ZnCu (space group #221), in the unit cell of AuZn by rVV10 (remark: without LO-TO splitting) → maximum zone-center phonon frequency (no LO-TO splitting) 98 cm-1
TlYO3 (space group #155) by DFT (PBE) → bulk modulus 123 GPa